Simulation summary

According to PBEsol, β-pyrochlore CsOs$_{2}$O$_{6}$ (pressurized to 3 GPa) has a density of states within about 0.4 eV of the Fermi level of 0.579 states/eV per atom.
At the revTPSS level, Nb5SiC6 (space group P31m) shows a density of states within about 0.4 eV of the Fermi level of 0.370 states/eV per atom.
At the PBEsol level, Zr4Al2CN (space group P312) shows a density of states within about 0.4 eV of the Fermi level of 0.363 states/eV per atom and an energy relative to the P-3m1 order of -18.04 meV/atom.
According to SCAN, rock-salt cadmium telluride (remark: doubtful) has a density of states within about 0.4 eV of the Fermi level of 0.312 states/eV per atom.
According to PBE, CdCu$_{5}$O$_{6}$ (space group Cm, no. 8) has a density of states within about 0.4 eV of the Fermi level of 0.982 states/eV per atom and a largest spin moment on one atom of 0.003 μB.
According to PBE, InGaTeSe (space group P2/m, no. 10) (pressurized to 2 GPa) has a density of states within about 0.4 eV of the Fermi level of 0.383 states/eV per atom.
At the rev-vdW-DF2 level, V$_{4}$C$_{3}$Si (space group P6$_{3}$/mmc, no. 194) (fixed Nb$_{4}$C$_{3}$Si cell) shows a density of states within about 0.4 eV of the Fermi level of 0.849 states/eV per atom.
According to PBE, ZrMoN$_{2}$ (space group C2/m, no. 12) (remark: doubtful: the average over energy may be far from the value at the Fermi level itself, and can even change the other way) has a density of states within about 0.4 eV of the Fermi level of 0.396 states/eV per atom.